Calculated properties

formula, case, method, "r(Hf–Si) for the bond formed, product structure [Å]", "r(Cl–Si) for the bond formed, product structure [Å]"
H-passivated Si(100)-2×1 with each dimer atom bonded to one H, "reaction HfCp2Cl2 → Hf(C5H5)2Cl* + Cl* (opening one of the surface's Si-Si bonds; HfCp2Cl2 = dichlorobis(cyclopentadienyl)hafnium), 1.18 nm² cell", r²SCAN+rVV10, 2.81, 2.09